Calculated properties

Calculations on a Zn atom (bonded to 4 O at 1.93 to 2.09 Å) in amorphous In-Ga-Zn-O (In:Ga:Zn = 5:1:6) (defect-free, quenched sample 3) with r2SCAN with semicore states (remark: such values missed their lab check; a learned potential made the glass) yield a quadrupole coupling C_Q of ⁶⁷Zn of -18.8 MHz.
With r2SCAN, we obtain for a Zn atom (bonded to 4 O; 2.47 Å from the defect) at interstitial H (charge +1; as a hydroxyl; nearest metals Ga at 2.5 Å, Zn at 2.5 Å, Zn at 2.5 Å, Zn at 2.6 Å and Zn at 2.9 Å) in amorphous In-Ga-Zn-O (In:Ga:Zn = 1:1:4) (remark: such values missed their lab check; a learned potential made the glass) a quadrupole coupling C_Q of ⁶⁷Zn of -20.4 MHz and a field-gradient asymmetry η of 0.84.
Calculations on a Zn atom (bonded to 4 O; 3.53 Å from the defect) at an O vacancy (charge +2; the missing O was bonded to 1 In, 1 Ga and 1 Zn; nearest metals In at 2.3 Å, Zn at 2.4 Å, Ga at 2.7 Å, Zn at 2.9 Å and Zn at 3.5 Å) in underdense amorphous InGaZnO4 of density 4.75 g/cm³ with LAK on r2SCAN geometries (remark: such values missed their lab check; a learned potential made the glass; includes a lasting rearrangement of the glass) yield a quadrupole coupling C_Q of ⁶⁷Zn of -23.5 MHz.
Calculations on a Zn atom (bonded to 4 O; 3.97 Å from the defect) at interstitial H (charge +1; as a hydroxyl; nearest metals Zn at 2.4 Å, Zn at 2.6 Å, In at 2.6 Å, In at 2.8 Å and In at 3.0 Å) in amorphous InZnO_x (In/Zn = 1/1) with LAK on r2SCAN geometries (remark: such values missed their lab check; a learned potential made the glass) yield a quadrupole coupling C_Q of ⁶⁷Zn of 17.1 MHz.